Relaxed structures from a DFT study of Si on Ga's site at the Ga core of the 30° Shockley partial in GaP (F-43m)

They can include metastable forms and reference structures, such as a clean host or a free molecule. Learned potentials proposed many of the starting structures, and made any amorphous part.

The defect in the dipole's cell (Ga287P288Si, charge -1), relaxed in r2SCAN:
576
Lattice="20.6184 -18.908 0.9328 19.5518 18.908 -0.8187 0 0 15.4207" pbc="T T T"
P 12.017 9.043 -0.345
Ga 27.628 9.865 -0.268
P 16.529 5.892 -0.177
Ga 25.439 6.692 -0.191
P 18.742 9.036 -0.154
P 25.418 9.047 -0.195
Ga 14.258 9.825 -0.227
P 14.283 12.197 -0.201
Ga 16.579 3.528 -0.112
Ga 23.281 3.54 -0.091
P 23.224 5.897 -0.143
Ga 18.758 6.674 -0.143
Ga 20.971 9.823 -0.146
P 20.982 12.184 -0.11
Ga 16.528 12.97 -0.124
Ga 23.21 12.978 -0.136
P 23.251 15.336 -0.062
P 16.587 15.333 -0.039
Ga 18.833 16.131 -0.011
P 12.28 -0.41 0.115
Ga 14.484 0.383 0.055
Ga 25.832 -2.746 0.232
Ga 12.423 -2.759 0.268
P 28.172 -6.671 0.388
P 30.434 -3.449 0.394
Ga 10.271 -5.878 0.461
Ga 30.41 -5.845 0.48
P 10.222 -3.525 0.465
P 8.068 -6.703 0.582
Ga 5.93 -2.775 0.701
Ga 32.7 -2.704 0.834
P 6.095 -0.412 0.84
Ga 3.899 0.395 0.921
P 39.608 -0.407 1.07
Ga 37.412 0.399 1.126
P 4.079 2.762 1.161
Ga 6.347 3.533 1.23
P 32.863 -0.359 1.251
P 6.391 5.903 1.321
Ga 33.164 3.617 1.455
P 33.204 5.959 1.482
Ga 8.646 6.653 1.494
P 10.95 2.684 1.621
P 30.958 2.882 1.62
Ga 28.763 6.731 1.608
P 28.748 9.076 1.629
Ga 10.894 9.853 1.557
Ga 13.182 3.503 1.732
P 13.153 5.878 1.658
P 26.562 5.908 1.723
Ga 15.388 6.669 1.735
P 15.382 9.038 1.714
Ga 24.303 9.826 1.744
P 17.72 2.745 1.834
P 24.406 2.75 1.836
Ga 19.94 3.53 1.847
Ga 26.609 3.55 1.783
P 19.884 5.889 1.792
Ga 22.105 6.677 1.786
P 22.082 9.034 1.778
Ga 17.619 9.82 1.77
P 17.638 12.185 1.805
P 24.303 12.178 1.78
Ga 19.873 12.974 1.825
P 28.895 -0.393 1.883
Ga 24.544 0.392 1.93
P 19.924 15.336 1.906
Ga 22.161 16.138 1.888
P 15.64 -0.402 1.989
P 22.335 -0.403 1.964
Ga 11.109 0.336 2.038
Ga 17.846 0.387 1.964
P 18.006 -16.142 2.128
Ga 20.237 -15.346 2.097
P 20.238 -3.544 2.102
Ga 15.755 -2.758 2.116
Ga 22.459 -2.761 2.106
P 20.298 -12.985 2.169
Ga 15.87 -12.175 2.227
Ga 22.534 -12.2 2.181
P 15.872 -9.823 2.245
P 22.553 -9.836 2.205
Ga 24.791 -9.059 2.249
Ga 18.093 -9.041 2.204
P 18.071 -6.685 2.183
P 24.781 -6.693 2.22
Ga 13.604 -5.903 2.25
Ga 20.293 -5.902 2.17
P 13.55 -3.551 2.193
P 26.975 -3.539 2.198
Ga 29.203 -2.716 2.241
Ga 27.016 -5.904 2.29
Ga 30.941 0.628 2.257
P 29.281 -9.867 2.39
Ga 11.414 -9.042 2.352
P 11.391 -6.692 2.364
P 31.534 -6.669 2.443
Ga 6.969 -5.934 2.537
Ga 9.174 -2.755 2.48
P 6.981 -3.595 2.608
Ga 33.785 -5.915 2.654
P 33.838 -3.55 2.741
Ga 36.105 -2.78 2.833
P 2.756 -0.399 2.841
Ga 7.197 0.377 2.811
Ga 0.55 0.398 2.905
P 36.326 -0.42 3.041
P 9.261 -0.533 3.107
Ga 34.143 0.365 3.148
P 7.455 2.732 3.171
P 34.248 2.754 3.333
Ga 32.097 6.74 3.422
Ga 9.745 3.43 3.474
P 9.766 5.831 3.457
P 29.861 6.023 3.541
P 12.013 9.038 3.511
Ga 29.882 3.704 3.554
Ga 12.003 6.651 3.558
Ga 14.254 9.822 3.632
Ga 27.636 9.832 3.584
P 14.354 2.724 3.693
P 27.727 2.76 3.697
Ga 16.576 3.526 3.742
P 16.526 5.889 3.678
P 23.23 5.891 3.709
Ga 18.756 6.672 3.712
Ga 25.445 6.687 3.659
P 18.739 9.033 3.699
P 25.419 9.039 3.658
Ga 20.967 9.821 3.708
P 14.278 12.193 3.661
P 20.977 12.181 3.744
Ga 16.522 12.969 3.737
Ga 23.203 12.975 3.721
Ga 27.797 0.379 3.823
P 21.075 2.743 3.782
Ga 23.285 3.533 3.76
P 16.576 15.333 3.829
P 23.24 15.334 3.799
Ga 18.82 16.132 3.848
P 19.003 -0.401 3.892
P 25.609 -0.406 3.899
Ga 14.535 0.364 3.928
Ga 21.209 0.386 3.881
P 21.334 -16.141 4.016
Ga 23.582 -15.353 4.027
P 16.898 -3.547 4.041
Ga 19.108 -2.758 4.016
P 12.345 -0.423 3.993
Ga 16.906 -15.345 4.073
P 16.966 -12.983 4.136
P 23.645 -12.987 4.109
Ga 19.191 -12.195 4.104
P 19.204 -9.834 4.128
Ga 21.433 -9.051 4.129
P 21.415 -6.691 4.107
Ga 16.951 -5.902 4.109
Ga 23.645 -5.913 4.133
P 23.591 -3.552 4.057
Ga 12.446 -2.774 4.137
Ga 25.816 -2.758 4.091
Ga 25.892 -12.21 4.174
P 25.917 -9.838 4.191
Ga 14.759 -9.041 4.18
P 14.737 -6.692 4.162
P 28.171 -6.672 4.243
P 30.438 -3.448 4.239
P 12.543 -9.829 4.254
Ga 28.162 -9.055 4.292
Ga 10.302 -5.956 4.342
Ga 30.411 -5.841 4.333
P 8.078 -6.732 4.439
P 10.269 -3.625 4.368
Ga 5.915 -2.77 4.563
Ga 32.726 -2.736 4.672
P 6.033 -0.403 4.724
Ga 31 0.626 4.734
Ga 3.849 0.398 4.807
P 39.585 -0.406 4.934
Ga 37.384 0.398 5.008
P 4.065 2.763 5.024
P 33.043 -0.414 5.088
Ga 6.333 3.533 5.089
P 6.385 5.902 5.182
Ga 33.184 3.616 5.276
P 33.211 5.958 5.327
Ga 8.642 6.65 5.349
P 30.988 2.87 5.429
Ga 10.891 9.851 5.412
P 10.931 2.648 5.478
P 13.145 5.858 5.511
Ga 28.755 6.736 5.497
P 28.748 9.073 5.503
Ga 13.177 3.478 5.582
Ga 26.601 3.549 5.611
P 19.887 5.889 5.644
P 26.556 5.906 5.581
Ga 15.383 6.658 5.59
Ga 22.108 6.674 5.636
P 15.378 9.027 5.57
P 22.08 9.03 5.631
Ga 17.616 9.811 5.624
Ga 24.301 9.815 5.597
P 24.294 12.166 5.634
P 29.058 -0.344 5.726
P 17.732 2.745 5.685
P 24.4 2.747 5.694
Ga 19.948 3.531 5.699
P 17.635 12.175 5.659
Ga 19.867 12.967 5.68
Ga 22.143 16.134 5.743
P 15.716 -0.412 5.835
P 22.311 -0.407 5.836
Ga 17.901 0.389 5.814
Ga 24.508 0.389 5.813
P 19.913 15.328 5.76
Ga 11.145 0.304 5.922
P 17.996 -16.141 5.987
Ga 20.229 -15.346 5.955
P 20.295 -12.983 6.026
Ga 22.531 -12.198 6.037
P 18.07 -6.686 6.04
Ga 20.291 -5.904 6.026
P 13.594 -3.578 6.038
P 20.234 -3.546 5.959
P 26.992 -3.523 6.049
Ga 15.79 -2.769 5.97
Ga 22.453 -2.764 5.964
Ga 15.873 -12.175 6.076
P 15.873 -9.824 6.099
P 22.552 -9.833 6.061
Ga 24.791 -9.054 6.108
Ga 18.094 -9.042 6.059
P 24.786 -6.686 6.077
Ga 13.629 -5.929 6.103
Ga 27.023 -5.892 6.142
Ga 29.226 -2.682 6.083
P 29.279 -9.87 6.246
Ga 11.434 -9.101 6.207
P 11.435 -6.773 6.215
P 31.528 -6.67 6.299
Ga 6.962 -5.964 6.384
Ga 9.18 -2.906 6.357
Ga 33.778 -5.915 6.517
P 6.956 -3.622 6.464
P 33.821 -3.547 6.616
Ga 36.083 -2.768 6.697
P 2.706 -0.404 6.703
Ga 7.064 0.377 6.714
Ga 0.522 0.402 6.758
P 36.248 -0.401 6.931
P 9.155 -0.618 7.043
P 7.455 2.717 7.028
Ga 34.046 0.431 7.053
P 34.231 2.793 7.196
Ga 9.758 3.429 7.336
P 9.764 5.827 7.311
Ga 32.1 6.712 7.28
Ga 29.887 3.589 7.383
P 29.88 5.941 7.394
Ga 12.005 6.648 7.41
P 12.012 9.034 7.363
Ga 27.627 9.835 7.442
P 14.371 2.729 7.542
P 27.705 2.775 7.544
P 16.531 5.89 7.531
Ga 25.438 6.682 7.514
P 25.415 9.034 7.514
Ga 14.254 9.816 7.486
P 14.28 12.187 7.514
Ga 27.877 0.427 7.614
P 21.074 2.744 7.64
Ga 16.591 3.529 7.591
Ga 23.283 3.536 7.615
P 23.224 5.892 7.566
Ga 18.76 6.672 7.565
P 18.739 9.032 7.555
Ga 20.967 9.817 7.563
P 20.972 12.176 7.599
Ga 16.523 12.964 7.588
Ga 23.197 12.965 7.575
P 25.67 -0.395 7.733
Ga 14.614 0.377 7.741
P 16.578 15.327 7.674
P 23.218 15.322 7.651
Ga 18.82 16.129 7.703
P 12.456 -0.451 7.785
P 19.002 -0.402 7.767
Ga 21.201 0.386 7.752
P 21.329 -16.139 7.872
Ga 16.904 -15.339 7.932
Ga 23.575 -15.346 7.887
P 16.906 -3.552 7.907
P 23.595 -3.545 7.912
Ga 19.114 -2.76 7.878
Ga 25.822 -2.75 7.936
P 16.962 -12.978 7.994
P 23.641 -12.982 7.966
Ga 19.188 -12.192 7.961
Ga 25.89 -12.216 8.037
P 19.203 -9.831 7.985
P 25.916 -9.843 8.05
Ga 14.759 -9.054 8.04
Ga 21.432 -9.048 7.985
P 14.743 -6.703 8.028
P 21.416 -6.687 7.963
Ga 16.955 -5.908 7.971
Ga 23.647 -5.907 7.988
Ga 12.494 -2.811 7.972
P 12.546 -9.856 8.126
Ga 28.159 -9.059 8.148
P 28.167 -6.675 8.098
P 30.421 -3.452 8.096
Ga 10.327 -6.061 8.162
Ga 30.405 -5.845 8.189
P 10.349 -3.754 8.166
P 8.076 -6.736 8.291
Ga 5.881 -2.784 8.416
Ga 32.685 -2.714 8.538
P 5.919 -0.415 8.596
Ga 3.766 0.41 8.665
P 39.584 -0.409 8.788
Ga 37.398 0.398 8.843
P 4.058 2.765 8.881
P 32.856 -0.36 8.964
Ga 6.344 3.508 8.959
P 6.388 5.884 9.042
Ga 33.175 3.616 9.157
P 33.204 5.957 9.2
Ga 8.643 6.644 9.207
P 9.216 -0.622 9.338
P 10.986 2.678 9.325
P 30.959 2.891 9.333
Ga 28.759 6.728 9.325
P 28.75 9.068 9.348
Ga 10.893 9.846 9.265
Ga 13.21 3.512 9.433
P 13.161 5.882 9.363
P 26.557 5.909 9.436
Ga 15.396 6.67 9.444
P 15.384 9.036 9.426
P 17.729 2.746 9.543
P 24.401 2.749 9.55
Ga 26.6 3.554 9.478
P 19.886 5.891 9.5
Ga 22.107 6.677 9.493
P 22.082 9.033 9.486
Ga 17.62 9.817 9.48
Ga 24.304 9.822 9.451
P 17.635 12.179 9.516
P 24.303 12.174 9.484
Ga 19.867 12.967 9.537
P 28.888 -0.394 9.602
Ga 24.537 0.392 9.649
Ga 19.946 3.532 9.555
P 19.909 15.327 9.618
Ga 22.137 16.131 9.601
P 15.692 -0.407 9.703
P 22.33 -0.403 9.691
Ga 11.321 0.343 9.666
Ga 17.883 0.39 9.681
P 18.002 -16.142 9.838
Ga 20.23 -15.342 9.81
P 20.239 -3.543 9.821
Ga 15.79 -2.765 9.828
Ga 22.459 -2.76 9.822
P 20.293 -12.981 9.882
Ga 15.871 -12.177 9.938
Ga 22.529 -12.196 9.895
P 22.55 -9.833 9.918
Ga 18.093 -9.042 9.919
P 18.072 -6.685 9.903
P 24.778 -6.692 9.933
Ga 20.294 -5.902 9.886
P 13.595 -3.576 9.906
P 26.969 -3.54 9.907
Ga 29.197 -2.723 9.945
Ga 30.927 0.636 9.936
P 15.871 -9.825 9.963
Ga 24.788 -9.058 9.964
Ga 13.626 -5.928 9.961
Ga 27.014 -5.905 9.998
Ga 9.216 -2.901 10.037
P 29.279 -9.874 10.1
Ga 11.434 -9.098 10.073
P 11.432 -6.768 10.087
P 31.533 -6.674 10.149
Ga 6.97 -5.944 10.237
P 6.982 -3.599 10.298
Ga 33.782 -5.917 10.366
P 33.832 -3.544 10.451
Ga 36.103 -2.785 10.546
Ga 7.237 0.328 10.464
P 2.673 -0.408 10.569
Ga 0.497 0.404 10.628
P 36.31 -0.423 10.769
Ga 34.132 0.376 10.847
P 7.514 2.68 10.874
P 34.259 2.756 11.036
Ga 32.099 6.739 11.146
Ga 9.795 3.426 11.194
Ga 29.868 3.706 11.247
P 9.777 5.827 11.162
P 12.016 9.04 11.219
P 29.862 6.021 11.263
Ga 12.012 6.655 11.266
Ga 14.257 9.823 11.342
Ga 27.634 9.841 11.292
P 14.365 2.74 11.401
P 27.715 2.776 11.404
Ga 16.588 3.531 11.45
P 16.532 5.893 11.388
P 23.227 5.894 11.421
Ga 18.761 6.674 11.421
Ga 25.441 6.692 11.369
P 18.742 9.034 11.41
P 25.418 9.044 11.369
Ga 20.97 9.822 11.418
P 14.279 12.196 11.37
Ga 16.525 12.968 11.448
Ga 23.205 12.975 11.427
Ga 27.789 0.404 11.514
P 21.071 2.745 11.495
Ga 23.28 3.537 11.471
P 20.98 12.181 11.452
P 16.577 15.331 11.54
P 23.244 15.331 11.495
P 18.992 -0.399 11.627
P 25.614 -0.402 11.62
Ga 14.539 0.382 11.596
Ga 21.199 0.388 11.605
Ga 18.821 16.13 11.564
P 21.325 -16.138 11.729
Ga 23.575 -15.346 11.746
Ga 19.108 -2.757 11.737
P 12.354 -0.422 11.654
Ga 16.919 -15.342 11.784
P 23.641 -12.982 11.822
Ga 19.191 -12.193 11.819
P 19.203 -9.832 11.843
Ga 21.432 -9.048 11.843
P 21.417 -6.687 11.822
Ga 16.95 -5.9 11.83
Ga 23.648 -5.907 11.846
P 16.897 -3.544 11.77
P 23.594 -3.547 11.773
Ga 12.458 -2.78 11.814
Ga 25.821 -2.755 11.803
P 16.965 -12.982 11.85
Ga 25.893 -12.218 11.892
P 25.918 -9.843 11.902
Ga 14.758 -9.041 11.901
P 14.735 -6.69 11.892
P 30.432 -3.463 11.94
P 12.542 -9.83 11.999
Ga 28.161 -9.059 12.003
P 28.17 -6.674 11.951
Ga 10.304 -5.954 11.999
Ga 30.412 -5.859 12.042
P 10.282 -3.619 11.988
P 8.079 -6.723 12.141
Ga 5.914 -2.761 12.263
Ga 32.699 -2.745 12.373
P 6.026 -0.399 12.389
Si 30.989 0.647 12.447
Ga 3.845 0.393 12.47
P 39.574 -0.408 12.666
Ga 37.38 0.401 12.731
P 4.077 2.756 12.724
P 32.962 -0.369 12.803
Ga 6.363 3.49 12.797
P 6.397 5.875 12.884
Ga 33.208 3.598 12.982
P 33.2 5.942 13.048
P 30.99 2.819 13.117
Ga 8.648 6.645 13.056
Ga 10.895 9.849 13.122
P 10.978 2.687 13.192
P 13.161 5.886 13.22
Ga 28.752 6.752 13.21
P 28.744 9.091 13.215
P 9.081 -0.551 13.252
Ga 13.198 3.515 13.294
Ga 26.593 3.562 13.325
P 26.554 5.917 13.293
Ga 15.395 6.672 13.3
Ga 22.106 6.677 13.349
P 15.387 9.039 13.28
P 22.082 9.034 13.342
Ga 17.623 9.818 13.335
Ga 24.303 9.825 13.307
P 24.302 12.177 13.339
P 29.116 -0.312 13.399
P 17.723 2.747 13.401
P 24.395 2.753 13.406
Ga 19.942 3.53 13.413
P 19.885 5.89 13.357
P 17.643 12.181 13.37
Ga 19.877 12.971 13.39
Ga 22.166 16.136 13.45
Ga 17.847 0.389 13.535
Ga 24.502 0.395 13.528
P 19.93 15.332 13.469
P 15.637 -0.397 13.562
P 22.307 -0.405 13.552
Ga 11.165 0.333 13.556
P 17.998 -16.14 13.701
Ga 20.232 -15.343 13.67
P 20.297 -12.981 13.739
Ga 20.29 -5.904 13.741
P 20.233 -3.546 13.677
Ga 15.759 -2.754 13.685
Ga 22.452 -2.762 13.679
Ga 15.869 -12.183 13.791
Ga 22.533 -12.194 13.751
P 15.868 -9.829 13.817
P 22.558 -9.828 13.773
Ga 18.09 -9.044 13.774
Ga 24.797 -9.046 13.817
P 18.068 -6.687 13.757
P 24.797 -6.675 13.786
Ga 13.606 -5.9 13.819
P 13.555 -3.546 13.762
P 27.013 -3.498 13.761
Ga 29.264 -2.691 13.801
Ga 11.414 -9.037 13.932
P 11.393 -6.689 13.943
Ga 27.037 -5.88 13.854
Ga 9.167 -2.756 13.918
P 29.281 -9.873 13.953
P 31.531 -6.671 14.01
Ga 6.966 -5.936 14.088
Ga 33.779 -5.906 14.221
P 6.979 -3.6 14.152
P 33.818 -3.529 14.318
Ga 7.264 0.358 14.349
Ga 36.087 -2.767 14.405
P 2.756 -0.404 14.407
Ga 0.562 0.399 14.471
P 36.23 -0.399 14.634
P 7.49 2.714 14.745
Ga 34.032 0.444 14.793
P 34.232 2.797 14.915
Ga 9.772 3.446 15.043
P 9.773 5.841 15.02
Ga 32.093 6.73 14.995
Ga 29.886 3.576 15.114
P 29.883 5.933 15.087
Ga 12.011 6.658 15.123
Ga 27.896 0.44 15.343
P 14.353 2.741 15.26
P 27.703 2.78 15.25
P 25.687 -0.391 15.427
P 21.07 2.745 15.352
P 18.976 -0.401 15.475
Ga 21.182 0.387 15.461
P 21.341 -16.14 15.579
Ga 23.59 -15.351 15.589
Ga 16.91 -15.337 15.646
P 16.884 -3.544 15.617
P 23.604 -3.542 15.621
Ga 19.097 -2.758 15.589
P 16.964 -12.978 15.706
P 23.649 -12.986 15.673
Ga 19.191 -12.192 15.673
Ga 25.898 -12.217 15.733
P 19.207 -9.832 15.696
Ga 21.436 -9.047 15.696
P 14.725 -6.687 15.738
P 21.422 -6.686 15.673
Ga 16.941 -5.9 15.68
Ga 23.653 -5.904 15.697
P 12.532 -9.828 15.835
P 25.92 -9.842 15.752
Ga 14.751 -9.041 15.751
Ga 28.163 -9.057 15.855
